Calculated properties

monoclinic HfO2 in P21/c, W on Hf's site next to interstitial H, charge +1, spin 1, about C1 symmetry, nucleus: Hf with 7 O at 2.04 to 2.25 Å, 3.36 Å from the atom with the most spin, the higher in isotropic coupling's size of 2 such by PBEsol on HSE06 geometries (remark: hardly checked against measurements for such a metal; the isotropic part lacks core polarization) -> isotropic ¹⁷⁷Hf hyperfine coupling a 11.9 MHz, axial ¹⁷⁷Hf hyperfine coupling b (A∥ = a + 2b) 0.39 MHz
α-quartz O2Si in #154, H–vacancy complex (H_i–v_Si), μ_tot(q = -2) = 1 μB, μ_tot(q = -3) = 0 μB, q = -2 in a metastable atomic configuration by HSE (remark: one charge is never the lowest (negative U); an unsure charge correction) -> mass-weighted displacement ΔQ between the charge states (-2/-3) 2.36 amu^½ Å, largest displacement of an atom between the charge states (-2/-3) 0.24 Å